Computed values

## monoclinic Ni4ZnO5 (space group C2/m), (100)-oriented surface, film thickness 4.3 Å
PBEsol results
remark: not the ground state; doubtful
net magnetization: 0.23 μB/atom

## orthorhombic AgSn4 (space group Ccce)
r2SCAN results
bulk modulus B: 56 GPa

## Ni2CuGe4 (space group R-3m), (10-11) surface, 9.8 Å film
PBEsol results
E_surf: 1.05 J/m2

## tetragonal Ta3W2Mo (space group P4/mmm)
PBEsol results
density of states within about 0.4 eV of the Fermi energy: 0.736 states/eV per atom

## tetragonal IrB (iridium monoboride) (space group P4/nmm), (100)-oriented surface, film thickness 4.3 Å
r2SCAN results
vacuum work function: 5.15 eV

## CoPt7Ge4 (space group Pm)
PBEsol+DMFT results
highest long-lived on-site d-electron moment in the paramagnetic (PM) phase: 0.319 Bohr magnetons
largest instantaneous d-shell magnetic moment: 1.444 Bohr magnetons
quasi-particle mass in units of the bare band mass: 1.254

## trigonal ordered W0.75Mo0.25Mn2 (space group P3m1), neutral W antisite on the Mn site (site 4 of 4), supercell size: 36 atoms
PBEsol results
density of states within about 0.4 eV of the Fermi energy: 1.223 states/eV per atom

## Ta2Mo (space group P-3m1), (11-20) surface, 9.1 Å film
r2SCAN+SOC results
calculated E_g: 0.00 eV

## trigonal Sc3Zn2Ga (space group P-3m1), (11-20)-oriented surface, film thickness 9.3 Å
r2SCAN results
calculated E_g: 0.00 eV

## monoclinic Ag8Bi4Sb4TeSe15 (space group Pm)
HSE06 results
calculated widest DOS gap near the Fermi level E_F: 0.626 eV
calculated occupied-unoccupied gap: 0.626 eV

## monoclinic CuAsO4 (space group C2/c), N incorporated on the O sublattice (site 2 of 2), x_N = 12.5%
HSE06 results
cell length a: 7.729 Å
b-axis lattice constant: 5.951 Å
c: 7.323 Å
mean dopant-site bond length (CN = 2): 1.836 Å
change in average atomic volume: 0.418 %

## CaAgTaS4 (space group Cmcm), Na substituting for Ca, 1 in 4
r2SCAN results
calculated widest DOS gap near the Fermi level E_F: 2.145 eV
calculated occupied-unoccupied gap: 0.000 eV